Ba₄GeP₄ (space group P4₂/nmc); r²SCAN+rVV10; principal EFG component Vzz at the Ba site -5.97 ×10²¹ V/m²; electric field gradient asymmetry η at the barium nucleus 0.83; magnitude of e²qQ/h at the Ba site 34.1 MHz; position of the highest-frequency peak in the barium NQR spectrum 18.9 MHz; principal EFG component Vzz at the Ge site 0.31 ×10²¹ V/m²; electric field gradient asymmetry η at the germanium nucleus 0.00
PuTcPH₂ (space group Cmcm); r2SCAN meta-GGA; DOS at the Fermi level (SOC included) 0.65 per eV per atom
FrCu3SeS (space group P3m1); r²SCAN+rVV10; effective mass of conduction electrons within the a–b plane 0.39 m0; electron effective mass along c 2.6 m0
RbAg₂TeBr₈ (space group P1̄); r²SCAN+rVV10; net spin moment 0.00 μB/atom
Sr₂IrBiN (space group P4/mmm); r²SCAN+rVV10; average Bader charge of Sr 1.40 e; average Bader charge of Ir -0.22 e; average Bader charge of Bi -1.30 e; average Bader charge of N -1.29 e
MgRu₂O₈ (space group P1); r²SCAN+rVV10; bulk elastic modulus 15 GPa
Pt₂Ge (space group P4/nmm); r2SCAN meta-GGA; hyperbolic window width 0.00 eV; mean imaginary dielectric constant ε₂ due to interband transitions at wavelengths of 800 to 2500 nm 39
Sr₂Ir₅B₄ (space group Fmmm); r2SCAN meta-GGA; magnitude of e²qQ/h at the B site 0.788 MHz; position of the highest-frequency peak in the boron NQR spectrum 0.425 MHz
Sc₄Pt₂Cu (space group R3̄m); r2SCAN meta-GGA; ε2^inter(3 eV) 6.7; ε2^inter(5 eV) 9.4
V₄Cr₃Fe (space group P4/mmm); r2SCAN meta-GGA; average QTAIM atomic volume of V 11.2 Å³; average QTAIM atomic volume of Cr 13.6 Å³; average QTAIM atomic volume of Fe 15.3 Å³
Y₂MgHfO₆ (space group P2₁/c); r2SCAN meta-GGA; hole effective mass at 2 degrees from the direction perpendicular to the ab plane 0.99 m0; hole effective mass along the b axis 5.1 m0; hole band mass in a direction inclined at 2° to [100] 7.3 m0
Ta₃Te₄ (space group C2/m); HSE06 hybrid DFT; calculated band gap 0.00 eV